{"compound": "AlN", "system": "H(i)–B(Al) complex, total magnetic moment 1 μB for q = 0 and 0 μB for q = -1, metastable configuration at q = -1", "method": "DD-r²SCAN", "remark": "one charge is never the lowest (negative U); such values missed their lab check", "luminescence band width at 0 K for capture of a hole by the defect with charge -1 [eV]": 0.79}
{"compound": "ZrN", "space_group": "Fm-3m, #225", "system": "strained along the (100) plane normal, no lateral cell relaxation", "method": "DFT (PBEsol)", "remark": "not checked against measurements; in r2SCAN an instability sets in before the peak", "ideal strength under uniaxial strain (first maximum of the true stress) [GPa]": 34.1, "ε_eng at peak tensile stress [%]": 13.4}
{"compound": "tetragonal ZrO2:La,Nb (P42/nmc, 6.25% La and 6.25% Nb relative to all cations)", "system": "epitaxial constraint: polar phase (001), biaxial strain 0%, orientation of lowest energy for this phase, 1 SQS, Zr28La2Nb2O64", "method": "HSE06 on r²SCAN+rVV10 geometries", "remark": "not checked against measurements", "E_HOMO − E_HOMO(polar Pca2_1 film), anion-aligned [eV]": -0.14, "lowest unoccupied level relative to that of the polar Pca21 film, aligned at the anions [eV]": 0.06}
{"compound": "bilayer of PtSSe (S-Pt-Se from the bottom) on PtSSe (Se-Pt-S from the bottom) sliding from AcB CbA to AcB AcB stacking", "system": "stacking notation starts at the bottom, capitals mark anions", "method": "r²SCAN+rVV10", "remark": "not checked against measurements", "in-plane lattice parameter a constrained to the monolayer value [Å]": 3.607, "magnitude of the electrostatic potential difference between the vacua on either side of a lone PtSSe layer on this lattice [V]": 0.737, "interlayer binding energy (in AcB AcB stacking) [meV/Å²]": 22.41, "sliding barrier (out of AcB AcB stacking) [meV per unit cell]": 53.57, "sliding barrier per area (out of AcB AcB stacking) [meV/Å²]": 4.756, "sliding barrier (out of AcB CbA stacking) [meV per unit cell]": 9.88}
{"compound": "a-InGaZnO (In:Ga:Zn = 1:2:1)", "system": "O atom (bonded to 1 In and 2 Ga at 1.81 to 2.13 Å), pristine, quenched model 7", "method": "HSE06 on r²SCAN geometries", "remark": "such values missed their lab check; a learned potential made the glass", "¹⁷O quadrupolar coupling constant C_Q [MHz]": 6.05}
{"compound": "bare Co(0001) surface", "system": "O atom (in Cl3OW; bonded to W, and to Co of the surface) of reacted WOCl4 (split into Cl3OW (on Co) and Cl (on Co)), adsorbate coverage of 1.19 per nm²", "method": "PBEsol ΔSCF on r²SCAN+rVV10 geometries", "remark": "not checked against measurements; other products may be lower", "O 1s binding energy shift relative to O bonded to W in gas-phase WOCl4 (work function of the adsorbate-free surface added) [eV]": -3.28}
{"compound": "a-Si3N4 with F and NH (rearranged structure)", "system": "one impact of a neutral 50 eV Ar atom, impacting along the normal, in-plane distances 0.33 Å from H (1.0 Å below the top) and 0.78 Å from N (1.8 Å below the top), at 0 K, when the force on the projectile peaks", "method": "r²SCAN+rVV10 on r²SCAN geometries", "remark": "not checked against measurements; one trajectory, not a mean; a learned potential made the glass", "potential energy U, with U = 0 for the slab at rest and the projectile infinitely far away [eV]": 11.25}
{"compound": "Zn–S bond cleavage in Zn(OH)(H2O)2-SH (a cluster model of ZnS) by HBr in aqueous solution", "system": "extra explicit H2O: 3, etchant: 1 mol/L, preassociated, pathway: direct, no adduct", "method": "r²SCAN-D4/SMD//B3LYP-D4", "remark": "this method missed its lab check; includes the metal's uptake of water; the metal may hold too few waters", "G(reactant complex) − G(separated reactants) at 25 °C [kJ mol⁻¹]": -57.3, "Gibbs energy of activation Δ‡G at 25 °C referenced to the separated reactants (Zn–Br bond making, Zn–S bond breaking) [kJ mol⁻¹]": -11.7, "Gibbs free energy change from the separated reactants to the product complex at 25 °C [kJ mol⁻¹]": -22.0}
{"compound": "surface reaction CH3CH_ads → CH3_ads + CH_ads over Ir(100)", "method": "rev-vdW-DF2", "breaking C–C bond length in the transition state [Å]": 1.89, "magnitude of the TS imaginary frequency with the slab atoms held fixed [cm⁻¹]": 493, "net adsorbate charge at the transition state from Bader analysis [e]": -0.17, "ZPE difference between transition state and initial state [eV]": -0.07}
{"compound": "Br-Ge(111) surface with each top Ge atom singly terminated", "system": "etch step Br2(g) → Br (on a further Br) + Br (on the site's neighbour Br and a further Br), with none of the surface's bonds parted (the first reaction of Br2 near the Ge-Ge back bond of (*Ge)3GeBr), 1.25 nm² supercell", "method": "r²SCAN+rVV10", "remark": "its k-points omit Γ, so the gap may be too wide", "E_HOMO (slab, before reaction, vs. vacuum) [eV]": -5.82, "slab LUMO energy vs. vacuum before the reaction step [eV]": -4.51}
{"compound": "amorphous indium-zinc oxide (2:1 In:Zn)", "system": "O atom (bonded to 3 In and 1 Zn; 3.99 Å from the defect) at two interstitial H from a split H2 (charge 0; as one H on metal and a hydroxyl; the metals nearest to either H are Zn at 1.6 Å, Zn at 2.4 Å, In at 2.5 Å, Zn at 2.6 Å and In at 2.7 Å)", "method": "r2SCAN meta-GGA", "remark": "such values missed their lab check; a learned potential made the glass", "¹⁷O quadrupolar coupling constant C_Q [MHz]": 1.92, "asymmetry η_Q of the quadrupole coupling tensor": 0.81}
{"compound": "a-InGaZnO (In:Ga:Zn = 3:2:1)", "system": "Zn atom (neighbours O at 2.03, 2.05, 2.07, 2.29 and 2.31 Å; H at 1.69 Å; nearest metal Zn at 2.77 Å; 1.69 Å from the defect) at an O vacancy holding one H (charge -1; as H on metal; the missing O was bonded to 1 In, 2 Ga and 1 Zn; nearest metals Ga at 1.8 Å, In at 1.9 Å, Ga at 2.3 Å, Zn at 2.3 Å and Ga at 3.5 Å)", "method": "r²SCAN ΔSCF", "remark": "not checked against measurements; a learned potential made the glass; metals trap two of the electrons, and in HSE06 such forms are almost never as stable as charge +1; without the cell's charged background, about 0.2 eV higher per unit of positive charge", "Zn 2p chemical shift in binding energy, referenced to the average of all Zn sites in the defect-free film [eV]": -0.10}
{"compound": "monoclinic HfO2", "system": "Lu(Hf)–Al(Hf) complex, charge -1, spin 1/2, about C1 symmetry, nucleus: Hf with 7 O at 2.07 to 2.21 Å, 3.17 Å from the atom with the most spin", "method": "DD-PBE0 on HSE06 geometries", "remark": "this charge is never the stable one; the isotropic part lacks core polarization", "isotropic hyperfine coupling constant of ¹⁷⁷Hf [MHz]": -8.07, "¹⁷⁷Hf dipolar HFC A_dip (A∥ = A_iso + 2A_dip) [MHz]": -0.35}
{"compound": "H loss from adsorbed Ni(CH2CHCH2)2 to give Ni(CH2CHCH2)(CH2CHCH)* and H* on the Al/Ni termination of NiAl(110) after preadsorption of 6.4 CH3/nm²", "system": "0.94 nm² surface supercell", "method": "harmonic transition-state theory on RPBE//rev-vdW-DF2", "remark": "the barrier may be far too high, as the path may not begin at the reactant's lowest pose; may be too fast, as any rise to the separated fragments isn't counted", "log10 of the probability of reaction per impinging gas molecule at 300 °C, provided the layer does not block it": -28.4}
{"compound": "WOF4(g) + (CH3)3CNH2(g) → WO((CH3)3CNH)F3(g) + HF(g)", "method": "PBE0-D3(BJ)//ωB97X-D3(BJ)", "remark": "the same calculation in ωB97M-V missed its lab check on activation energies", "enthalpy of the singlet transition state relative to the separated reactants at 298 K [kJ mol⁻¹]": 20.2}
{"compound": "bare rutile SnO2(110)", "system": "ordered monolayer of the carboxylic acid C7H6O2 (R-COOH → RCOO* + H*, R = phenyl, H* on a surface anion), 4.66 molecules per nm², 2 per cell", "method": "rev-vdW-DF2", "remark": "this kind of calculation missed its lab check; sensitive to the slab's thickness; such tilts were far too large", "average inclination of the tails to the substrate normal [deg]": 32.5}
{"compound": "diamond (C)", "system": "O(C)–Be(C) complex, charge -1, spin 1/2, about Cs symmetry, nucleus: C with 4 C at 1.48 to 1.55 Å, 1.48 Å from the atom with the most spin, mean of 2 alike", "method": "HSE06 hybrid DFT", "isotropic ¹³C hyperfine coupling constant [MHz]": -28.6, "¹³C anisotropic hyperfine parameter b (A∥ = a + 2b) [MHz]": 1.04, "spin density integrated over the atom's Voronoi cell [electrons]": -0.004, "integrated s spin density inside the atomic PAW sphere [electrons]": -0.005, "l = 1 component of the spin population in the atom's PAW sphere [electrons]": -0.018}
{"compound": "F2 on clean Cu(100)", "system": "coverage 0.99 per nm², reacted: split into 2 × F (on Cu), 1 F-F bond opened", "method": "r²SCAN+rVV10", "total Bader charge of the atoms originally in the adsorbate [e]": -1.42, "work function shift upon adsorption [eV]": 0.51}
{"compound": "reaction Al(N(CH3)2)3* → Al(N(CH3)2)2* + N(CH3)2* on Al-terminated RuAl(100) precovered with 1.9 Me-amd per nm²", "system": "1.61 nm² cell, Me-amd: N,N'-dimethylacetamidinate", "method": "r²SCAN+rVV10//rev-vdW-DF2", "remark": "the same calculation in rev-vdW-DF2 missed its lab check on clean surfaces' barriers", "energy barrier for the surface reaction from the adsorbed initial state [eV]": 0.99, "E_TS relative to the gas-phase reactant [eV]": -1.83, "change in transition-state energy from the clean surface, with both energies relative to the gas [eV]": 0.35}
{"compound": "gas-phase dissociative ionization e⁻ + InH(NMe2) → InH + NMe2⁺ (rearranged) + 2 e⁻", "method": "r²SCAN-D4//ωB97X-D3(BJ)", "remark": "not checked against measurements", "E_th (thermochemical, 0 K) [eV]": 7.08}
{"compound": "3C-SiC", "system": "Au(Si) center, most stable geometry for each charge state", "method": "HSE06 hybrid DFT", "remark": "the spin is unsure; not checked against measurements", "relaxation volume ΔV_rel of the -1 charge state, Fermi energy at the valence band edge [Å^3]": 9.2, "relaxation volume of the defect with charge -1, electron chemical potential at the CBM [Å^3]": 9.6, "biaxial strain coefficient of the formation energy ((001) plane, tensile strain positive) in charge state -1, Fermi energy at the valence-band maximum [meV/%]": -177, "rate of change of the formation energy with uniaxial-stress tensile strain along [110], q = -1, Fermi energy at the valence band edge, lowest value over orientations [meV/%]": -118, "max. dE_f/dε over orientations (uniaxial stress ∥ [110], tensile ε > 0, q = -1, E_F = E_VBM) [meV/%]": -68}
{"compound": "aqueous oxidation of the Si-H bond of Si(OH)3-H by peracetic acid with HF", "system": "3 extra waters included explicitly, relative to the preassociated etchant at 1 M, multistep oxidation path", "method": "ωB97M-V/C-PCM//B3LYP-D4", "remark": "this method missed its lab check", "G(reactant complex) − G(separated reactants) at 25 °C [kJ mol⁻¹]": 19.0, "ΔG‡(TS1) relative to separated reactants (Si–O formation + 2 H transfers, 25 °C) [kJ mol⁻¹]": 68.5, "ΔG_IM relative to the sum of the isolated reactants (adduct intermediate, T = 25 °C) [kJ mol⁻¹]": 63.1, "ΔG‡ of TS2 measured from the separated reactants at 25 °C (H–O formation with Si–H and O–O scission) [kJ mol⁻¹]": 108.2, "Gibbs free energy change from the separated reactants to the product complex at 25 °C [kJ mol⁻¹]": -462.5}
{"compound": "single Al atom adsorbed at the B step edge (triangular microfacet) of Ru(0001)", "method": "transition-state theory on PBEsol", "remark": "the same calculation in r2SCAN+rVV10 missed its lab check on barriers", "hop-over (roll-over) step-descent rate per path at 25 °C [s⁻¹]": 49, "hop-over (roll-over) step-descent rate per path at 100 °C [s⁻¹]": 7600, "hop-over (roll-over) step-descent rate per path at 250 °C [s⁻¹]": 2.4e+06, "hop-over (roll-over) step-descent rate per path at 400 °C [s⁻¹]": 5.8e+07}
{"compound": "free-standing HfO2 slab (parent phase: monoclinic P21/c, orientation: (001), cation layers: 6)", "system": "(2×1) slab cell, clean, 2 Sm-for-Hf substitution and 1 V_O per 53 Å² surface unit cell, dopants in the surface cation plane", "method": "one-shot HSE06 on r²SCAN+rVV10 orbitals and geometries", "remark": "the same calculation in r2SCAN+rVV10 missed its lab check; includes a lasting rearrangement of the host; the doped film is only metastable with the dopants in the middle", "E_seg (vs. film center, < 0 favorable) [eV per Sm]": -1.224}